Simulation summary

Calculations on Sc3Ga4AlAs8 [Pm] with HSE06 yield an average nearest-neighbor distance around Sc (CN = 4) of 2.606 Å.